Compound & System & Theory & Remark & Result \\
\hline
alpha-quartz GeO$_{2}$ & Y dopant on a Ge site paired with a F dopant on an O site, charge -1, spin 1/2, about C1 symmetry, nucleus: O with 2 Ge at 1.74 to 1.77 Å, 1.77 Å from the atom with the most spin & PBEsol on HSE06 geometries & this charge is never the stable one & isotropic hyperfine interaction with the oxygen-17 nucleus -34.6 MHz; uniaxial hyperfine constant b of the oxygen-17 nucleus (A∥ = a + 2b) -10.8 MHz; electric quadrupole interaction constant eQV_zz/h of O-17 -7.16 MHz; net spin within the atom's Voronoi cell 0.066 electrons \\
a single Zr adatom on Ru(10-10) & - & transition-state theory on PBEsol & the same calculation in r2SCAN+rVV10 missed its lab check on barriers; only a scale, as the barrier is under 3 kT & per-path rate constant for hopping in the lowest-barrier direction at 25 °C 1.2e+11 s⁻¹; per-path rate constant for hopping in the lowest-barrier direction at 100 °C 1.9e+11 s⁻¹; per-path rate constant for hopping in the lowest-barrier direction at 250 °C 3.2e+11 s⁻¹; per-path rate constant for hopping in the lowest-barrier direction at 400 °C 4.3e+11 s⁻¹ \\
amorphous In-Ga-Zn oxide (In:Ga:Zn = 2:3:1) & O atom (bonded to 1 In, 1 Ga and 2 Zn; 3.04 Å from the defect) at an O vacancy holding one H (charge -1; as H on metal; the missing O was bonded to 1 In, 1 Ga and 1 Zn; nearest metals In at 1.8 Å, Zn at 2.1 Å, Ga at 2.3 Å, In at 3.2 Å and In at 3.3 Å) & r²SCAN & not checked against measurements; a learned potential made the glass; it may ionize in a larger cell; metals trap two of the electrons, and in HSE06 such forms are almost never as stable as charge +1; includes a lasting rearrangement of the glass; without the cell's charged background, about 0.2 eV higher per unit of positive charge; with the core hole its sign may differ & initial-state O 1s core-level shift (CLS) from the mean O binding energy in the defect-free film -0.32 eV; initial-state chemical shift of the O 1s XPS binding energy from the same atom's defect-free value -0.21 eV \\
amorphous In-Zn-O with In:Zn = 1:3 & Zn atom (bonded to 4 O; 3.00 Å from the defect) at an O vacancy with one H 3.4 Å away (charge -1; as H on metal; the missing O was bonded to 3 In and 1 Zn; the metals nearest to the vacant site are In at 1.7 Å, Zn at 2.0 Å, Zn at 2.2 Å, Zn at 2.7 Å and Zn at 3.0 Å) & r²SCAN & not checked against measurements; a learned potential made the glass; it may ionize in a larger cell; metals trap two of the electrons, and in HSE06 such forms are almost never as stable as charge +1; without the cell's charged background, about 0.2 eV higher per unit of positive charge; with the core hole its sign may differ & initial-state Zn 1s core-level shift (CLS) from the mean Zn binding energy in the defect-free film 0.25 eV; initial-state chemical shift of the Zn 1s XPS binding energy from the same atom's defect-free value 0.18 eV \\